DFT results

TiNbSe4 (P2/m) (+2% biaxial strain in the (001) plane, other dimensions held) was studied in rVV10, where its lowest zone-center optical phonon frequency (negative if imaginary) equals 86.71 cm^-1.